Calculated properties

| Formula | Symmetry | Case | Theory | Result |
|---|---|---|---|---|
| CdHg3S2Te2 | R3m | +2% uniaxial strain along [1-100] | r²SCAN | energy relative to the unstrained cell 1.281 meV/atom; uniaxial stress, positive in tension 0.764 GPa |
| UAgGa | P6<sub>3</sub>/mmc | - | SevenNet-0 (machine-learned potential) | elastic constant C44 26.72 GPa; Poisson's ratio (Hill average) 0.320; longitudinal speed of sound in a polycrystal 2.983 km/s; transverse speed of sound in a polycrystal 1.534 km/s; elastic Debye temperature 188.9 K |